* amorphous Ga-Zn oxide (Ga:Zn = 5:1), Ga atom (bonded to 5 O at 1.87 to 2.18 Å), defect-free, quenched sample 4: r²SCAN with semicore states (remark: such values missed their lab check; a learned potential made the glass) ⁷¹Ga quadrupole coupling constant (C_Q) 24.7 MHz
* amorphous indium gallium zinc oxide with an atomic ratio of In:Ga:Zn = 3:2:1, Ga atom (bonded to 4 O; 3.33 Å from the defect) at interstitial H (charge +1; as a hydroxyl; nearest metals In at 2.5 Å, In at 2.5 Å, In at 2.6 Å, In at 3.1 Å and Ga at 3.3 Å): LAK on r²SCAN geometries (remark: such values missed their lab check; a learned potential made the glass) ⁷¹Ga quadrupole coupling constant (C_Q) 22.9 MHz
* amorphous ternary oxide containing indium and gallium in a mole ratio of 1 to 2, Ga atom (bonded to 4 O at 1.77 to 1.89 Å), defect-free, melt-quenched sample 5: r²SCAN with semicore states (remark: such values missed their lab check; a learned potential made the glass; the sign means little, as η is near 1) ⁷¹Ga quadrupole coupling constant (C_Q) -22.9 MHz
* amorphous ternary oxide containing indium and gallium in a mole ratio of 1 to 5, Ga atom (neighbours O at 1.81, 1.82, 1.82 and 1.90 Å; nearest metal Ga at 2.67 Å; 2.28 Å from the defect) at interstitial H (charge +1; as a hydroxyl; nearest metals Ga at 2.3 Å, In at 2.6 Å, Ga at 2.7 Å, In at 2.9 Å and In at 2.9 Å): HSE06 on r²SCAN geometries (remark: such values missed their lab check; a learned potential made the glass; the sign means little, as η is near 1) ⁷¹Ga quadrupole coupling constant (C_Q) -21.4 MHz, EFG asymmetry parameter η 0.96